Calculations on In2GaAl3As6 (C222) with DFT-r2SCAN (remark: without LO-TO splitting) yield an ω_max(Γ) of 361 cm-1.